Simulation summary

r2SCAN run on tetragonal PbInTe₂ in P4/mmm finished: V/N = 32.9 A^3/atom
r2SCAN run on monoclinic BaCF in C2/m finished: V/N = 21.4 A^3/atom